LAK ΔSCF on r²SCAN geometries gives an O atom (neighbours Zn at 2.08 Å (which has 4 O), In at 2.17 Å (6 O), In at 2.18 Å (6 O), In at 2.29 Å (5 O)) in amorphous In-Ga-Zn-O (In:Ga:Zn = 5:1:3) (pristine, quenched model 5) (remark: not checked against measurements; a learned potential made the glass) an oxygen 1s core-level binding energy minus its mean value in the film without defects of -0.24 eV.
r²SCAN+rVV10 predicts that Si(111) bearing one F per top Si atom, following adsorption of 3.5 F per nm² (surface unit cell of 1.15 nm²) (remark: a rebuilt layer, which a real surface needn't reach; from a provisional projection) has a bond-averaged F-Si ICOHP for added F atoms with Si coordination number 1 of -8.73 eV and an ICOBI_avg (F–Si) for added F with 1 F–Si bonds of 0.69.